First-principles data

vdW-DF3-opt1 gives HfTi$_{5}$N$_{6}$ (hafnium titanium nitride) (space group No. 123) a density of states within about 0.4 eV of the Fermi energy of 0.393 states/eV per atom.

PBEsol predicts that La$_{2}$S$_{2}$Po (space group No. 12) has a one-third of the trace of the high-frequency dielectric tensor of 8.280 and a directionally averaged long-wavelength refractive index of 2.877.

HSE06 predicts that AgMnInS$_{3}$ (silver manganese indium sulfide) (space group No. 1) (+2% biaxial strain in the (001) plane, other dimensions held) has a calculated band-gap energy of 1.64 eV.

HSE06 gives AgCuBr$_{6}$ (silver copper bromide) (space group No. 149) (remark: without LO-TO splitting) a highest optical phonon frequency at Γ of 189 cm^-1.

r²SCAN gives Ga$_{2}$AlPSb$_{2}$ (space group No. 44) (on the lattice of Ga2AlPAs2) a calculated smallest direct gap of 0.585 eV.

LAK predicts that Ti5C2N3 (space group P-6m2) has a V/N of 10.4 Å³/atom.

PBEsol predicts that Ni$_{6}$In$_{2}$C (nickel indium carbide) (space group No. 225) has a bulk modulus of 185 GPa.

r²SCAN gives RuMo3CN (space group Imm2) (on the lattice of TiMo3CN) a calculated band-gap energy of 0.00 eV.